{"formula": "tetragonal HfPd2", "sg": "I4/mmm", "xc": "linear response in r2SCAN", "EPC constant λ calculated with r2SCAN": 0.29}
{"formula": "tetragonal LaRu2In2B", "sg": "P4/mmm", "xc": "linear response in r2SCAN", "EPC constant λ calculated with r2SCAN": 0.20}
{"formula": "tetragonal Li2SrGe2", "sg": "I4/mmm", "xc": "linear response in r2SCAN", "EPC constant λ calculated with r2SCAN": 0.32}
{"formula": "tetragonal Th2Pb", "sg": "I4/mcm", "xc": "linear response in r2SCAN", "EPC constant λ calculated with r2SCAN": 0.31}
{"formula": "rhombohedral Sr5Al5Si3H2", "sg": "R3m", "xc": "linear response in r2SCAN", "EPC constant λ calculated with r2SCAN": 0.49}
{"formula": "trigonal Ca2H2Br", "sg": "P-3m1", "xc": "linear response in r2SCAN", "EPC constant λ calculated with r2SCAN": 0.36}
{"formula": "cubic ThPo", "sg": "Pm-3m", "xc": "linear response in r2SCAN", "EPC constant λ calculated with r2SCAN": 0.13}
{"formula": "tetragonal Ra3Au2", "sg": "P4/mbm", "xc": "linear response in r2SCAN", "EPC constant λ calculated with r2SCAN": 0.22}
{"formula": "cubic AuGa2", "sg": "Fm-3m", "xc": "linear response in r2SCAN", "EPC constant λ calculated with r2SCAN": 0.57, "experimental value": "electron–phonon coupling constant = 0.442 (fluorite, single crystal, by McMillan's formula, from measured Tc, assuming mu* = 0.1)"}
{"formula": "tetragonal Cu3Tl2Ga10", "sg": "I4/mmm", "xc": "linear response in r2SCAN", "EPC constant λ calculated with r2SCAN": 0.73}
{"formula": "tetragonal LiPdH", "sg": "P4/mmm", "xc": "linear response in r2SCAN", "EPC constant λ calculated with r2SCAN": 0.25}
{"formula": "MgTiRhIr", "sg": "F-43m", "xc": "linear response in r2SCAN", "EPC constant λ calculated with r2SCAN": 0.03}
{"formula": "rhombohedral RaBaPt", "sg": "R3m", "xc": "linear response in r2SCAN", "EPC constant λ calculated with r2SCAN": 0.14}